DFT results

Crystal; Space group; Case; Theory; Remark; Result
titanium nitride (TiN); Fm-3m; gallium-for-nitrogen substitution (Ga_N), rich limits set by the pure elements or spontaneous vacancies, ignoring other compounds; optB86b-vdW on r2SCAN geometries; not checked against measurements; "solution energy (Ti-rich, Ga from bulk Ga) 4.41 eV; solution energy (N-rich, Ga from bulk Ga) 6.93 eV"
interstitially incorporated Mg in amorphous W2C; -; relaxed from the largest voids, mean over sites; r2SCAN; "not checked against measurements; a learned potential made the glass; an estimate, as the glass settled further at some sites"; solution energy (against bulk Mg) 0.93 eV
niobium nitride (NbN); P-6m2; rhodium-for-niobium substitution (Rh_Nb); r2SCAN; not checked against measurements; solution energy (against bulk Rh and bulk Nb) 3.88 eV
niobium nitride (Nb2N); P-31m; bismuth-for-niobium substitution (Bi_Nb); RPBE on r2SCAN geometries; not checked against measurements; solution energy (against bulk Bi and bulk Nb) 4.66 eV